[HSE06] monoclinic ZrO2 (P21/c), F on O's site next to N on O's site, charge -1, spin 1/2, on the O site with 4 Zr at a mean 2.21 Å and the O site with 3 Zr at a mean 2.09 Å, about C1 symmetry, nucleus: Zr with 7 O at 2.06 to 2.30 Å, 5.7 Å from the atom with the most spin (remark: hardly checked against measurements for such a metal; the orbital term is left out, and may be large; the isotropic part lacks core polarization): axial ⁹¹Zr hyperfine coupling b (A∥ = a + 2b) = 0.49 MHz
[DD-PBE0 on HSE06 geometries] hafnium zirconate (HfZrO4) (Pc), Mg-Si pair (MgHf–SiHf), polar orthorhombic phase, Hf and Zr in alternate (001) planes, charge -1, spin 1/2, about C1 symmetry, nucleus: Zr with 7 O at 2.10 to 2.22 Å, 2.15 Å from the atom with the most spin (remark: this charge is never the stable one; the isotropic part lacks core polarization): axial ⁹¹Zr hyperfine coupling b (A∥ = a + 2b) = -0.53 MHz